Calculated properties

PET-OMAD-S (machine-learned potential) predicts that a neutral Zr-on-Cu antisite in ZrCuSi2 [P4/nmm] (32-atom cell, from the pure elements) has a defect formation energy of 1.39 eV.